Computed values

Ta2Ti3WRu6 (Immm) by r²SCAN-L (remark: doubtful: it includes the strain energy of another functional's geometry) → E_f -0.5 eV/atom
ordered TaSi0.5Ge1.5 (Amm2) by r2SCAN → E_f -0.2 eV/atom
Cs4TeHI (I4mm) by WC (remark: doubtful: it includes the strain energy of another functional's geometry) → E_f -1.2 eV/atom
SrY3Au4Al4 (Pm) by PBEsol → E_f -0.8 eV/atom
Cs4Pb3GeSb4 (Cm) by HSE06 → E_f -0.3 eV/atom
CaMg2CdTeSe3 (Immm) by PET-MAD-S 1.6 (machine-learned potential) → E_f -1.3 eV/atom
ScPtCu (I4mm) by BEEF-vdW (remark: doubtful: it includes the strain energy of another functional's geometry) → E_f -0.7 eV/atom
TaNi2Te3 (P21/m), nanosheet, 1-layer slab by r²SCAN+rVV10 → E_f -0.3 eV/atom